Simulation summary

With DFT (r2SCAN), we obtain for Ta2NiRu (space group #139) a mean atoms-in-molecules (AIM) charge on Ta of 0.98 e, a mean atoms-in-molecules (AIM) charge on Ni of -0.70 e and a mean atoms-in-molecules (AIM) charge on Ru of -1.26 e. With DFT (r2SCAN), we obtain for Ba2IrAgZn6 (space group #225) an optical absorption per unit volume of a small spherical particle in water between 400 and 700 nm of 13 μm²/μm³ and an optical absorption per unit volume of a small spherical particle in water between 700 and 1350 nm of 6.9 μm²/μm³.